Within ωB97M-V/SMD//B3LYP-D4, H3PO4-facilitated water attack on cluster-modeled SiCN (Si(NH2)3-NHCH3) with Si-N bond rupture in an aqueous medium (extra explicit H2O: 3, etchant: 1 M, path: second alternative to the lowest found, mechanism: associative) (remark: this method missed its lab check; ωB97M-V's Si-N barriers are far below those from measured etch rates) is found to have a free energy of activation ΔG_act (25 °C, max. rise from reactants or any prior minimum) of 54.9 kJ/mol. Within PBEsol, silicon as a solute on the (111) face of Cu (copper) in Fm-3m, #225 ((332) vicinal, no reconstruction, step B (close-packed, triangular microfacet), 11.7 Å terraces, Si_ad on the terrace (fcc hollow), 1 Si/7.6 Å of step) is found to have a Δz above the unrelaxed top layer of the terrace of 1.65 Å and a nearest Si–Cu separation of 2.28 Å.